Calculated properties

- 6-atom Ru cluster on α-cristobalite SiO2(101) with 4.9 Cl per 100 Å²: r2SCAN+rVV10 (remark: this method missed its lab check; reactions weren't searched for, so a lower one may exist) energy of the surface-bond-breaking configuration relative to the lowest-energy intact configuration -1.61 eV
- Ta2N (P-3m1), free-standing 1.47 nm thick (0001) film, 9 atomic layers, both faces Ta-terminated and cut 1.26 Å above the next N layer: DFT-r2SCAN electronic density of states at the Fermi energy, N(EF) 0.310 states/(eV atom)
- bare CoSi2(111), ending in a Si-Co-Si trilayer, O atom (bonded to Ru, and to Si of the surface; one of 4 alike) of intact adsorbed RuO4, coverage 0.91 per nm²: PBEsol ΔSCF on r2SCAN+rVV10 geometries (remark: its lab check passed, but had no case like this; partly dissociated, with a bond stretched by over 18%; may be in another magnetic state; at best metastable, as a reacted form is lower; a bond of the surface opens) O 1s core-level binding energy (CLBE, Fermi-level reference, aligned to one measured peak) 529.34 eV
- 4H-SiC, sulfur incorporated on the carbon sublattice adjacent to a carbon antisite on the silicon site, 4H polytype, charge +1, spin 1/2, on the hexagonal site of C and the quasi-cubic site of Si, about Cs symmetry, nucleus: Si with 4 C at 1.87 to 1.95 Å, 3.06 Å from the atom with the most spin, mean of 2 alike: r2SCAN on HSE06 geometries ∫(ρ↑ − ρ↓) dV over the atom's Voronoi cell 0.016 electrons
- dissociation of adsorbed SiF3CH3 into adsorbed CH3 and SiF3 on the (110) surface of tetragonal MoSi2, Mo/Si-terminated: RPBE//rev-vdW-DF2 (remark: DFT didn't follow the whole path) transition-state level on the energy profile, with the gas-phase reactant as zero 1.42 eV
- SiF4 + (CH3)2NNH2 → SiF3NHN(CH3)2 + HF (gas-phase protonolysis): CCSD(T)//ωB97X-D3(BJ) (remark: the same calculation in ωB97M-V missed its lab check on activation energies) enthalpic barrier at 298 K from infinitely separated reactants along the singlet reaction path 113.9 kJ mol⁻¹
- SiH3SiH2 adsorbed on Ni/Si-terminated NiSi(111) precovered with 2.6 PF3 per nm², 1.16 nm² cell: r2SCAN+rVV10//rev-vdW-DF2 (remark: the same calculation in rev-vdW-DF2 missed its lab check on clean surfaces) formation energy w.r.t. SiH4(g) + H2(g) -0.91 eV, change in adsorption energy relative to the clean surface (positive = weaker binding) 0.16 eV
- a-InGaZnO (In:Ga:Zn = 2:1:3), Zn atom (neighbours O at 1.93, 1.93, 1.95 and 2.07 Å; nearest metal Zn at 2.71 Å; 2.78 Å from the defect) at interstitial H (charge +1; as a hydroxyl; nearest metals In at 2.7 Å, In at 2.8 Å, Zn at 2.8 Å, Zn at 2.8 Å and Ga at 3.1 Å): LAK ΔSCF on r2SCAN geometries (remark: not checked against measurements; a learned potential made the glass; includes a lasting rearrangement of the glass; without the cell's charged background, about 0.2 eV higher per unit of positive charge) Zn 2p core-level binding energy shift relative to the Zn average in the defect-free film 0.03 eV
- ZnTe (F-43m), Cd_Zn substitutional defect at a 30° Shockley partial with Te core, b = (1/6)⟨112⟩, line along ⟨110⟩, gliding on (111), most stable core structure found, 17.3 Å of dislocation line per defect: HSE06 on r2SCAN geometries (remark: the same calculation in r2SCAN missed its lab check in Si) binding energy to the dislocation (positive = attractive) at a Fermi level 0.5 eV above the VBM 0.56 eV, binding energy to the dislocation (positive = attractive) at a Fermi level 2.08 eV above the VBM 0.17 eV
- amorphous In-Ga oxide (In:Ga = 2:1), O atom (bonded to 3 Ga at 1.79 to 1.94 Å), defect-free, quenched sample 7: r2SCAN with semicore states (remark: such values missed their lab check; a learned potential made the glass) electric quadrupole coupling constant C_Q of the O-17 nucleus 5.42 MHz
- a 4-atom Pd cluster on monolayer 1T-PtSe2, lowest heaped or upright form: r2SCAN+rVV10 shortest Pd-Pd distance in the cluster 2.60 Å, d_min to surface Se 2.40 Å, Bader charge transfer from the cluster to the support (positive when the cluster loses electrons) 0.18 e, cluster-projected net spin moment, Hirshfeld scheme 0.0 μB, energy to detach the cluster from the support with its shape held frozen (positive if bound) 5.30 eV
- IrSi (Pnma), freestanding 1.66 nm thick membrane with (101) surface orientation, made, 24 atomic layers, Ir termination top and bottom, bulk-truncated d12(Ir–Si) = 0.21 Å: PBEsol + non-self-consistent spin-orbit coupling on rescaled r2SCAN geometries (remark: functionals differ widely on its moments) electronic density of states at the Fermi energy, N(EF) 0.492 states/(eV atom)
- Zn occupying the Al site at the (211) twin boundary in θ-CuAl2, boundary loaded with 2.71 solute atoms per nm²: LAK + Landauer transport (remark: the same calculation in r2SCAN missed its lab check on pure metals' clean boundaries; may include another fault beside the boundary; may not be converged) additional specific resistance due to the solute 0.079 fΩ m², area-specific resistance 1.03 fΩ m², mean reflection coefficient for electrons 48.9 %, conductance per area from the Landauer formula 0.4765 ×10¹⁵ S/m²
- vacant N site near the interface of Si3N4 on both polar faces of Al0.25Ga0.75N, in Al0.25Ga0.75N, 3.9 Å from the metal-polar Al0.25Ga0.75N(0001)/Si3N4 interface (no. 1): DFT-r2SCAN (remark: one site in one model; shallow levels aren't counted) thermodynamically stable charge state for EF at the Al0.25Ga0.75N valence band maximum 3 e, charge state with the lowest formation energy for EF at the CBM of Al0.25Ga0.75N -1 e
- dissociation of adsorbed Ir(hfac)(CO)2 into adsorbed Ir(hfac)(CO) and adsorbed CO on Ir(211) carrying 2.2 preadsorbed Si atoms per nm², 1.82 nm² cell, hfac: hexafluoroacetylacetonate: harmonic transition-state theory on RPBE//rev-vdW-DF2 (remark: may be too fast, as any rise to the separated fragments isn't counted) log10(k1/s⁻¹), forward step, T = 200 °C 12.0, log10(k1/s⁻¹), forward step, T = 300 °C 12.2, log10(k1/s⁻¹), forward step, T = 400 °C 12.4, log10 γ at 300 °C, γ = reaction probability per gas-surface collision -0.5
- Si-Si oxidation in the SiF3-SiH3 silicon cluster model by H2SO5(aq), 3 extra waters included explicitly, relative to the preassociated etchant at 1 M, multistep oxidation path: ωB97M-V/SMD//B3LYP-D4 (remark: this method missed its lab check) ΔE‡_elec(gas) contribution to ΔG‡ (25 °C) 14.7 kJ mol⁻¹, continuum solvation contribution to ΔG‡ at 25 °C 5.0 kJ mol⁻¹, zero-point component ΔE_ZPE of the Gibbs activation energy at 25 °C -0.2 kJ mol⁻¹, thermal enthalpy part of the Gibbs energy barrier at 25 °C 0.0 kJ mol⁻¹, entropic contribution (−TΔS‡) to the Gibbs free energy of activation at 25 °C 53.6 kJ mol⁻¹
- added chlorine atom in amorphous Ta50C25N25, averaged over structural models, half occupation of the deepest site at equilibrium with ideal-gas Cl2: PBEsol on rescaled r2SCAN geometries (remark: not checked against measurements; a site's energy may be too low, if the glass itself settled; a most stable site has a host atom moved to another place, and a lower one may have been missed; the glass itself settled at a site, which makes this unsure; a learned potential made the glass) log10 of the gas pressure in bar at 25 °C -20.9, log10 of the gas pressure in bar at 100 °C -14.8, log10 of the gas pressure in bar at 400 °C -4.1
- AlAs (F-43m), interstitial Zn at the Al core of the 30° Shockley partial, Burgers vector 1/6⟨112⟩, line along ⟨110⟩, glide plane (111), core structure: glide set, with its core atoms paired along the line, one defect per 16.1 Å of line: HSE06 on r2SCAN geometries (remark: the same calculation in r2SCAN missed its lab check in Si; includes the potential of a charged line, which depends on the cell) binding energy to the dislocation (positive = attractive) at a Fermi level 0.86 eV above the VBM 1.17 eV, binding energy to the dislocation (positive = attractive) at a Fermi level 1.83 eV above the VBM 1.06 eV
- a-InGaZnO (In:Ga:Zn = 2:3:1), H atom (of a hydroxyl; nearest O at 0.972 and 2.21 Å; its O has Ga at 2.01 Å (which has 5 O), In at 2.18 Å (6 O), In at 2.38 Å (6 O)) at interstitial H (charge +1; as a hydroxyl; nearest metals Ga at 2.5 Å, In at 2.6 Å, In at 2.8 Å, In at 2.8 Å and In at 3.1 Å): HSE06 on r2SCAN geometries (remark: such values missed their lab check, which had only other elements; a learned potential made the glass) C_Q (e²qQ/h) of ²H 0.277 MHz, electric field gradient asymmetry parameter 0.09
- Ni at the (21-31) twin boundary in hcp Ru, one segregated atom for every 0.93 nm² of boundary: DFT-r2SCAN (remark: not checked against measurements; the host has moments that may be an artifact) free-surface segregation energy, ΔE_seg^FS, relative to substitutional solute in bulk Ru, for the lowest-energy site on either fracture surface (negative = segregation favored) -0.89 eV
- gaseous Nb(NtBu)(OH), name: (tert-butylimido)(hydroxo)niobium: G0W0@ωB97X-D3(BJ)//ωB97X-D3(BJ) (remark: not checked against measurements; a ground state's spin is unsure) IE of occupied level 7, numbered from the top with degenerate levels merged 12.0 eV, IE of occupied level 8, numbered from the top with degenerate levels merged 12.2 eV, IE of occupied level 9, numbered from the top with degenerate levels merged 12.3 eV, IE of occupied level 10, numbered from the top with degenerate levels merged 13.0 eV, IE of occupied level 11, numbered from the top with degenerate levels merged 13.7 eV, IE of occupied level 12, numbered from the top with degenerate levels merged 15.0 eV
- aqueous acid attack by H3O⁺ on cluster-modeled WO3 (WO2(OH)-OWO2OH) with hydrolytic W-O bond rupture, 1 M etchant, +2 explicit H2O, hydrolytic cleavage: B3LYP-D4/C-PCM (remark: this method missed its lab check; rough, as its top isn't a saddle; the metal has fewer neighbors than in many solids, so may react far more easily than its film; the metal may hold too few waters; ωB97M-V's barriers on metals are below measured ones; forms with a further bridge, which can be much lower, were left out) rise in G at 25 °C evaluated between the same two points as the ωB97M-V barrier 19.5 kJ mol⁻¹
- an isolated pair of neutral Lu and Ta atoms, lowest electronic state found, relative to the separate atoms: scalar-relativistic PBE0 (remark: not checked against measurements) interaction potential at an internuclear distance of 0.4 Å 9849.9 eV, interaction potential at an internuclear distance of 0.45 Å 6839.3 eV, interaction potential at an internuclear distance of 0.5 Å 4833.1 eV, interaction potential at an internuclear distance of 0.6 Å 2473.4 eV, interaction potential at an internuclear distance of 0.7 Å 1318.9 eV, interaction potential at an internuclear distance of 0.8 Å 742.7 eV
- amorphous oxide of Ga and Zn in the atomic ratio 1:5, O atom (of a hydroxyl; neighbours Zn at 1.97 Å (which has 4 O), Zn at 1.98 Å (4 O), Zn at 2.46 Å (5 O); H at 0.971 Å; 0.97 Å from the defect) at interstitial H (charge +1; as a hydroxyl; nearest metals Zn at 2.3 Å, Zn at 2.3 Å, Zn at 2.5 Å, Zn at 2.6 Å and Zn at 2.6 Å): r2SCAN with half a core hole (remark: such values missed their lab check; a learned potential made the glass) shift in the O K-edge absorption threshold with respect to the same atom without the defect 1.88 eV, O K-edge absorption centroid shift relative to the same atom without the defect 1.25 eV
- the gas-phase dissociative electron attachment e⁻ + LaCl2(OEt) → LaCl(OEt)⁻ + Cl: PBE0-D3(BJ)//ωB97X-D3(BJ) (remark: not checked against measurements) 0 K thermochemical threshold energy 4.41 eV
- Cl diffusion along the coincidence interface of Rh(111) with TiN(001), surface cell ratio 16:11, misorientation 4.3°, ε1 = 2.4% and ε2 = -0.8% in TiN: RPBE (remark: the same calculation in r2SCAN missed its lab check; an idealized interface) energy of the segregated solute minus that at its most stable site in bulk Rh -1.63 eV
- bixbyite In2O3, rhodium incorporated on the indium sublattice, charge +2, spin 1, on the In site with 6 O at a mean 2.18 Å, about Ci symmetry, nucleus: O with 1 Rh at 1.87 Å and 3 In at 2.28 to 2.45 Å, 1.87 Å from the atom with the most spin, mean of 2 alike: DFT-HSE06 ¹⁷O Fermi contact term -12.4 MHz, ¹⁷O anisotropic HFCC A_aniso (A∥ = A_iso + 2A_aniso) 13.2 MHz, e²qQ/h for ¹⁷O -2.86 MHz, asymmetry parameter η 0.35, ∫(ρ↑ − ρ↓) dV over the atom's Voronoi cell 0.311 electrons, spin-up minus spin-down s occupation in the atom's PAW sphere 0.005 electrons
- gaseous methylhydrazine (MeNHNH2), C atom (bonded to 3 H and N), molecule in isolation: CCSD(T) with a fixed core hole on r2SCAN+rVV10 geometries C 1s binding energy shift relative to C bonded to 4 H in gas-phase CH4 0.77 eV
- amorphous oxide of Ga and Zn in the atomic ratio 5:1, O atom (bonded to 3 Ga; 3.07 Å from the defect) at interstitial H (charge +1; as a hydroxyl; nearest metals Ga at 2.4 Å, Ga at 2.4 Å, Ga at 2.6 Å, Zn at 2.7 Å and Zn at 3.1 Å): DFT-r2SCAN (remark: not checked against measurements; a learned potential made the glass; without the cell's charged background, about 0.2 eV higher per unit of positive charge; with the core hole its sign may differ) initial-state O 1s core-level binding energy shift relative to the O average in the defect-free film 0.58 eV, initial-state chemical shift of the O 1s XPS binding energy from the same atom's defect-free value -0.20 eV
- gaseous AlCl2(AsH3), name: (arsine)dichloroaluminium: binary-encounter-Bethe (BEB) theory on G0W0 levels//ωB97X-D3(BJ) (remark: not checked against measurements) total cross section for ionization by electron impact at 8 eV 0.0559 Å², total cross section for ionization by electron impact at 10 eV 0.456 Å², total cross section for ionization by electron impact at 12 eV 1.08 Å², total cross section for ionization by electron impact at 15 eV 3.38 Å², total cross section for ionization by electron impact at 20 eV 7.47 Å², total cross section for ionization by electron impact at 30 eV 12.4 Å²
- a 5-atom Re cluster on monolayer MoS2, lowest form found, unreacted with the surface: r2SCAN+rVV10 (remark: this method missed its lab check; the intact adatom is only metastable) binding energy per atom relative to isolated adatoms (positive = bound) 2.87 eV
- wurtzite AlN, hafnium incorporated on the aluminum sublattice adjacent to gallium incorporated on the aluminum sublattice, charge 0, spin 1/2, about C1 symmetry, nucleus: Al with 4 N at 1.87 to 1.90 Å, 5.33 Å from the atom with the most spin: PBEsol on HSE06 geometries ²⁷Al quadrupolar coupling constant 2.10 MHz, ∫(ρ↑ − ρ↓) dV over the atom's Voronoi cell 0.009 electrons